The scandium-tantalum pair (Sc(Zr)–Ta(Zr)) in monoclinic ZrO2 [P2_1/c] (defect charge of 0) was studied in DFT (r2SCAN), where its atoms-in-molecules (AIM) charge of one zirconium atom 4.4 Å from the defect's center equals 2.66 e.